Calculated properties

When Ge_i⁰ in SnGe2Si5 (P3m1) (supercell of 48 atoms) is calculated with SCAN, the mean density of states in a window of roughly ±0.4 eV centred on EF is 0.209 states/eV per atom.

When Lu2Au2In (P4/mbm) is calculated with GGA-PBEsol, the mean density of states in a window of roughly ±0.4 eV centred on EF is 0.520 states/eV per atom.

When Te_Se (6-fold site) in Y4Se3O2 (C2/m) (1 in every 9 substituted) is calculated with HSE12, the mean density of states in a window of roughly ±0.4 eV centred on EF is 0.252 states/eV per atom.

When Cu3SbS4 (Pmn21) is calculated with WC, the mean density of states in a window of roughly ±0.4 eV centred on EF is 0.293 states/eV per atom.

We ran HSE06 hybrid DFT on RhCoNiAl3 (P3m1) and found that its mean density of states in a window of roughly ±0.4 eV centred on EF is 0.210 states/eV per atom, its spin polarization near the Fermi level is 27.83 % and its maximum local spin moment is 1.569 μ_B.

We ran DFT-LDA on BaPd2Al9 (P6/mmm) and found that its mean density of states in a window of roughly ±0.4 eV centred on EF is 0.351 states/eV per atom.

We ran rVV10 on I_S (site 4 of 4) in TaS4 (C2/c) (1 in every 32 substituted) and found that its mean density of states in a window of roughly ±0.4 eV centred on EF is 0.127 states/eV per atom.

When Hg_i⁰ in YbHg (Pm-3m) (supercell of 32 atoms) is calculated with r2SCAN+D4 (remark: doubtful: the average over energy may be far from the value at the Fermi level itself, and can even change the other way), the mean density of states in a window of roughly ±0.4 eV centred on EF is 4.743 states/eV per atom.